Simulation summary

ωB97M-V/SMD//B3LYP-D4 with 12 explicit outer waters plus a DLPNO-CCSD(T) correction found without them run on reaction of [TaO(OH)4(H2O)]⁻ with C7H6O3 in water to give [TaO(C7H4O3)(OH)2(H2O)]⁻ and 2 H2O, ligand, in any protonation state: salicylate (remark: not checked against measurements, and ωB97M-V/SMD's mean absolute error on binding constants is 2.5 log units) finished: log K at 25 °C = 11.6
r2SCAN-D4/SMD//B3LYP-D4 with no outer waters run on aqueous complex formation ([Ti(C5H7O2)(OH)(H2O)3]^2+ + C5H8O2 = [Ti(C5H7O2)2(H2O)2]^2+ + 2 H2O), ligand, in any protonation state: acetylacetonate (remark: not checked against measurements, and ωB97M-V/SMD's mean absolute error on binding constants is 9.3 log units) finished: log K at 25 °C = 4.5
r2SCAN-D4/SMD//B3LYP-D4 with no outer waters run on [SiO2(OH)2]2- + C6H6O3 = [SiO2(C6H5O3)(OH)]2- + H2O (aqueous), ligand, in any protonation state: maltolate (remark: not checked against measurements, and ωB97M-V/SMD's mean absolute error on binding constants is 9.3 log units) finished: log K at 25 °C = -2.0
PBE0-D3(BJ)/SMD//B3LYP-D4 with no outer waters run on reaction of [Hf(C2H3O2)(OH)(H2O)4]²⁺ with C2H4O2 in water to give [Hf(C2H3O2)2(H2O)4]²⁺ and H2O, ligand, in any protonation state: acetate (remark: not checked against measurements, and ωB97M-V/SMD's mean absolute error on binding constants is 9.3 log units) finished: log K at 25 °C = 1.0